DFT results

silicon (100)-(2×1) surface, dimer dangling bonds each saturated by one H, reaction Si-H* + SiCl4 → Si-SiCl3* + HCl (ligand exchange on a hydrogen-ended surface), periodic surface cell, 1.18 nm²
functional: HSE06-D3(BJ)//r2SCAN+rVV10
remark: not checked against measurements
adsorption energy before reaction (negative if bound): -0.45 eV
reaction energy (from the separated reactants to the separated products): 0.18 eV
reaction energy (from the separated reactants to the adsorbed products, before desorption): -0.04 eV
desorption energy of the gaseous product: 0.21 eV

β-Si<sub>3</sub>N<sub>4</sub>(0001) with mixed NH<sub>2</sub> (6.0 per nm²) and NH (6.0 per nm²) termination, reaction N-Hf(NH2)(NMe2)2* + NH3 → N-Hf(NH2)2(NMe2)* + HNMe2 (co-reactant's ligand exchange; following N-H* + Hf(NMe2)4 → N-Hf(NMe2)3* + HNMe2 and then N-Hf(NMe2)3* + NH3 → N-Hf(NH2)(NMe2)2* + HNMe2; the grafted Hf is bonded to one NH and one NH2 of the surface), periodic surface cell, 1.50 nm²
functional: rev-vdW-DF2//r2SCAN+rVV10
remark: not checked against measurements
adsorption energy before reaction (negative if bound): -0.52 eV
reaction energy (from the separated reactants to the separated products): 0.26 eV
reaction energy (from the separated reactants to the separated products, at the best site found): 0.19 eV
reaction energy (from the separated reactants to the adsorbed products, before desorption): -0.14 eV
desorption energy of the gaseous product: 0.40 eV

α-cristobalite SiO2(101) with 4.9 single silanols per nm², reaction O-H* + B2H6 → O-B2H5* + H2 (first ligand exchange), 1.63 nm² cell
functional: ωB97M-V//r2SCAN+rVV10 with a CCSD(T) cluster correction
remark: not checked against measurements
adsorption energy before reaction (negative if bound): -0.30 eV

Si(001)-(2×1):Cl with a single Ge atom directly beneath the reaction site, reaction SiCl2(g) + Cl* → SiCl3* (insertion in a surface bond) at a surface Si atom, periodic surface cell, 2.36 nm²
functional: ωB97M-V//r2SCAN+rVV10
remark: not checked against measurements
adsorption energy before reaction (negative if bound): -0.31 eV
reaction energy (from the separated reactants to the product): -1.50 eV

4H-SiC(000-1) that is otherwise covered with H, reaction SiHCl3(g) → SiHCl2* + Cl* (dissociative adsorption) at two neighbouring top atoms (bare C and bare C), periodic surface cell, 0.98 nm²
functional: HSE06-D3(BJ)//r2SCAN+rVV10
remark: not checked against measurements
adsorption energy before reaction (negative if bound): -0.57 eV
reaction energy (from the separated reactants to the product): -3.25 eV

hydroxylated monoclinic-phase HfO<sub>2</sub> (-111), OH site density 2.3 per nm² terminal plus 2.3 per nm² bridging, reaction O-H* + Hf(MeCp)2Me(OMe) → O-Hf(MeCp)2Me* + MeOH (first ligand exchange), periodic surface cell, 1.31 nm²
functional: rev-vdW-DF2//r2SCAN+rVV10
remark: not checked against measurements
adsorption energy before reaction (negative if bound): -1.08 eV
reaction energy (from the separated reactants to the separated products): -0.68 eV
reaction energy (from the separated reactants to the adsorbed products, before desorption): -0.87 eV
desorption energy of the gaseous product: 0.19 eV

(10-10) face of AlN with no preadsorbed species, etch step CH3F(g) → CH3 (on 1 N) + F (on 1 Al) (CH3F breaking its C-F bond), supercell cross-section 0.93 nm²
functional: r2SCAN+rVV10
remark: not checked against measurements
adsorption energy before reaction (negative if bound): -0.99 eV
reaction energy (from the separated reactants to the product): -3.80 eV

bare Si(001)-2×1 surface with one P atom occupying the closest equivalent top-layer position that has no bond to the site, reaction SiH4(g) → SiH3* + H* (dissociative adsorption) at the two atoms of one dimer (bare Si and bare Si), periodic surface cell, 2.36 nm²
functional: HSE06-D3(BJ)//r2SCAN+rVV10
remark: not checked against measurements
adsorption energy before reaction (negative if bound): -0.45 eV
reaction energy (from the separated reactants to the product): -2.39 eV

amorphous InGaZnO<sub>4</sub> with a surface OH concentration of 6.9 per nm², reaction O-H* + Si(OEt)4 → O-Si(OEt)3* + EtOH (first ligand exchange), periodic surface cell, 1.16 nm²
functional: ωB97M-V//r2SCAN+rVV10
remark: not checked against measurements; a more strongly bound state lies off this path; one patch of a glass that a learned potential made
adsorption energy before reaction (negative if bound): -1.29 eV

fluorine-passivated α-Al<sub>2</sub>O<sub>3</sub>(0001) with 10.2 fluorine atoms per nm², ligand transfer F* + SiHCl(CH3)2 → Cl* + SiHF(CH3)2, which hands Cl to a top Al atom (originally bonded to 2 O and 2 F), 1.37 nm^2 surface supercell
functional: r2SCAN+rVV10
remark: not checked against measurements; the starting site has a lower form
adsorption energy before reaction (negative if bound): -0.75 eV
reaction energy (from the separated reactants to the separated products): -0.19 eV
reaction energy (from the separated reactants to the adsorbed products, before desorption): -0.84 eV
desorption energy of the gaseous product: 0.65 eV

clean α-MoO<sub>3</sub>(010), ligand transfer O* + COF2 → O-COF* + F*, which hands F to a top Mo atom (originally bonded to 6 O), 1.29 nm^2 surface supercell
functional: ωB97M-V//r2SCAN+rVV10
remark: not checked against measurements; the slab may be too thin
adsorption energy before reaction (negative if bound): -0.29 eV
reaction energy (from the separated reactants to the product): 0.40 eV
reaction energy (from the separated reactants to the product, at the best site found): 0.24 eV

hydroxylated monoclinic ZrO2(-111), with 2.3 terminal OH, 2.3 bridging OH and 2.3 H2O per nm², reaction O-H* + SiMe3(NMe2) → O-SiMe3* + HNMe2 (first ligand exchange), 1.33 nm² cell
functional: r2SCAN+rVV10
remark: not checked against measurements
adsorption energy before reaction (negative if bound): -0.82 eV
reaction energy (from the separated reactants to the separated products): -0.71 eV
reaction energy (from the separated reactants to the separated products, at the best site found): -0.92 eV
reaction energy (from the separated reactants to the adsorbed products, before desorption): -1.36 eV
desorption energy of the gaseous product: 0.65 eV

clean Si(001)-2×1, with one Sb atom in the nearest like top site that isn't bonded to the site, reaction BH3(g) → BH2* + H* (dissociative adsorption) at the two atoms of one dimer (bare Si and bare Si), 2.36 nm² cell
functional: HSE06-D3(BJ)//r2SCAN+rVV10
remark: not checked against measurements
adsorption energy before reaction (negative if bound): -2.20 eV
reaction energy (from the separated reactants to the product): -2.15 eV

Ge(111), with one Cl on each top Ge atom, etch step (*Ge)3GeCl + HF(g) → (*Ge)2GeClF + *GeH (HF breaking the Ge-Ge back bond), 1.25 nm² cell
functional: HSE06-D3(BJ)//r2SCAN+rVV10
remark: not checked against measurements
adsorption energy before reaction (negative if bound): -0.13 eV
reaction energy (from the separated reactants to the product): 1.15 eV

(100) HfF<sub>4</sub> surface, ligand transfer F* + TiCl4 → Cl* + TiFCl3, which hands Cl to a top Hf atom (originally bonded to 6 F), 1.52 nm^2 surface supercell
functional: ωB97M-V//r2SCAN+rVV10
remark: not checked against measurements
adsorption energy before reaction (negative if bound): -1.02 eV
reaction energy (from the separated reactants to the separated products): -0.02 eV
reaction energy (from the separated reactants to the adsorbed products, before desorption): -0.70 eV
desorption energy of the gaseous product: 0.69 eV